First-principles data

I4/mmm Pt2Si(112) under a thin melt-quenched Al2O3 layer, layer of 51 atoms per nm², mean of 2 samples, 137 Å² surface cell; r²SCAN (remark: a learned potential made the layer); average interfacial Pt-Al bond length (added atoms to substrate): 2.54 angstrom; average interfacial Pt-O bond length (added atoms to substrate): 2.34 angstrom; average interfacial Si-O bond length (added atoms to substrate): 1.69 angstrom